V_O + N near the interface of a-SiO₂ on a-InGaZnO₄, 1.3 Å into the a-InGaZnO₄ from interface 1 by DFT-HSE06 (remark: one site in one model; a metastable level; the glass itself may hold the carrier; the passivant doesn't stay bonded at the defect; includes a wider rearrangement of the stack; an unsure charge correction; this method missed its lab check) => (+5/+4) charge transition level above the a-InGaZnO₄ VBM 2.00 eV
O-site N near the a-Al₂O₃/a-InGaZnO₄ interface, at a depth of 6.6 Å in amorphous InGaZnO₄ from interface 2, with 2 Ga, 1 In and 1 Zn nearest neighbors by DFT-r2SCAN (remark: one site in one model; a metastable level in HSE06; the glass itself may hold the carrier; includes a wider rearrangement of the stack; not converged with the cell's size; an unsure charge correction; the same calculation in HSE06 missed its lab check) => (+5/+4) charge transition level above the a-InGaZnO₄ VBM 1.14 eV
V_Ga in the near-interface region of an amorphous HfO₂/amorphous InGaZnO₄ heterostructure, 1.0 Å into the a-InGaZnO₄ from interface 1 by DFT-HSE06 (remark: one site in one model; includes a wider rearrangement of the stack; an unsure charge correction; a broken-symmetry spin state; this method missed its lab check) => (+4/0) charge transition level above the a-InGaZnO₄ VBM 1.29 eV